Computed values

| formula | case | functional | remark | result |
|---|---|---|---|---|
| NiCl on Al/Ni-terminated NiAl(110) with 5.3 preadsorbed C2H5 per nm² | periodic surface cell of 0.94 square nanometres | optB88-vdW//rev-vdW-DF2 | the same calculation in rev-vdW-DF2 missed its lab check on clean surfaces; an adsorbed state may be short-lived; the layer has a lower arrangement that the search missed | formation energy (reference species: Ni(s), HCl(g), H2(g)) -0.95 eV; adsorption energy difference from the bare surface (positive if weaker) -0.36 eV |
| CH2OH adsorbed on Mo(110) precovered with 1.1 PhMe per nm² | periodic surface cell of 1.75 square nanometres | r2SCAN+rVV10//rev-vdW-DF2 | the same calculation in rev-vdW-DF2 missed its lab check on clean surfaces | ΔE_f (vs. CH4(g), H2O(g), H2(g)) 0.71 eV |
| oxygen vacancy in amorphous In–Ga–Mg–O (In:Ga:Mg = 1:1:1) | averaged over sites, Fermi level at E_C, chemical potential from ½O2 | HSE | a learned potential made the glass; not checked against measurements | E^f (q = +2) 4.33 eV |
| interstitial hydrogen in amorphous indium tungsten oxide (In:W = 14:1) | mean of 3 sites each with 3 In neighbours, E_F = E_CBM, ½H2 reference | HSE | a learned potential made the glass; not checked against measurements; single trapped electrons weren't searched, and may be lower in hybrids | formation energy in charge state -1 (hydride configurations only for charge -1) 1.47 eV |
| CH3CH2CH adsorbed on Al/Cu-terminated η2-CuAl(001) (axes b < c < a) | - | rev-vdW-DF2 | this method missed its lab check | formation energy relative to CH4(g) and H2(g) 1.91 eV |
| interstitial H near the interface of nitrided SiO2 on Si0.75Ge0.25(110) strained to Si | 9.5 Å into the Si0.75Ge0.25 from interface 1, bonded to 2 Si at charge +1, bonded to 1 Si at charge -1, Fermi level at the VBM of Si0.75Ge0.25, against H2 molecules | r²SCAN | one site in one model; not checked against measurements | defect formation energy E_f for q = +1 1.22 eV; defect formation energy E_f for q = 0 1.65 eV; defect formation energy E_f for q = -1 1.82 eV |
| adsorbed IrF on Ir(111) with preadsorbed B at 23.3 atoms/nm² | periodic surface cell of 1.03 square nanometres | rev-vdW-DF2 | this method missed its lab check on clean surfaces; the surface itself rearranges; the search may have missed a lower arrangement of the layer | formation energy (reference species: Ir(s), HF(g), H2(g)) -0.57 eV; adsorption energy difference from the bare surface (positive if weaker) -1.27 eV |
| interstitial C near the interface of SiO2 on 4H-SiC(11-20) | 0.7 Å into the 4H-SiC from interface 2, bonded to 1 C + 3 Si at charge +2, bonded to 1 C + 3 Si at charge -2, Fermi level at the VBM of 4H-SiC, against graphite | r²SCAN | one site in one model; not converged with the cell's size; its depth differs with its charge; not checked against measurements | defect formation energy E_f for q = +2 0.62 eV |